r²SCAN run on Zr4Ru5In (space group P4/mmm, no. 123) finished: elastic constant C11 = 348 GPa, elastic constant C12 = 114 GPa, elastic constant C13 = 109 GPa, elastic constant C33 = 342 GPa, elastic constant C44 = 71.8 GPa, elastic constant C66 = 84.5 GPa